compound & space group & functional & result \\
\hline
monoclinic NbW2Mo8 & C2/m & r2SCAN & colour CIELAB (L*) 81; colour CIELAB (a*) 2; colour CIELAB (b*) -1; colour CIELAB (C*) 2 \\
rhombohedral AgSnTeSe & R-3m & r2SCAN+rVV10 & states at the Fermi level per eV per atom of its element (Ag 4d) 0.057; states at the Fermi level per eV per atom of its element (Sn 5s) 0.25; states at the Fermi level per eV per atom of its element (Sn 5p) 0.087; states at the Fermi level per eV per atom of its element (Te 5s) 0.005; states at the Fermi level per eV per atom of its element (Te 5p) 0.36; states at the Fermi level per eV per atom of its element (Se 4p) 0.30 \\
monoclinic Cu2HgSnTe2S2 & C2 & r2SCAN+rVV10 & bulk modulus 61 GPa \\
rhombohedral PbAl2Sb2O7 & R32 & r2SCAN + SOC & valence spin splitting 0.00 meV; valence spin splitting coefficient α 0.07 eV Å; conduction spin splitting 36 meV \\
cubic Cs2KEuCl6 & Fm-3m & r2SCAN+rVV10 & nearest neighbours (Eu–Cl) 2.66 Å; nearest neighbours (K–Cl) 2.92 Å; nearest neighbours (Cs–Cl) 3.95 Å \\
tetragonal Li2CdZrF8 & I-4 & r2SCAN & r2SCAN gap without the coupling 6.69 eV \\
rhombohedral lead chlorobromide & R-3m & r2SCAN+rVV10 & electrons per atom (filled shells, Pb 6s) 2.0; band centre from the valence band top (filled shells, Pb 6s) -6.21 eV; electrons per atom (filled shells, Pb 6p) 1.3; electrons per atom (filled shells, Br 4p) 5.4; band centre from the valence band top (filled shells, Br 4p) -1.53 eV; electrons per atom (filled shells, Cl 3p) 5.5 \\
Sc8NSe3S3 & R-3m & r2SCAN & nearest neighbours (Sc–N) 2.27 Å; nearest neighbours (Sc–S) 2.51 Å; nearest neighbours (Sc–Se) 2.71 Å \\